Simulation summary

With r²SCAN, we obtain for an ordered alloy formed by replacing 1 out of every 8 In atoms with Be in indium phosphide (InP) (F-43m) (neutral In7BeP8 supercell, space group F-43m, uniaxial tension along [111], all other stress components relaxed) a length of the most stretched Be–P bond at 10% tensile strain of 2.884 Å, a length of the most stretched Be–P bond at 12.5% tensile strain of 3.253 Å, a length of the most stretched Be–P bond at 15% tensile strain of 3.482 Å, a length of the most stretched Be–P bond at 17.5% tensile strain of 3.672 Å, a length of the most stretched Be–P bond at 18.9% tensile strain of 3.783 Å and a length of the most stretched Be–P bond at 19.5% tensile strain of 3.838 Å.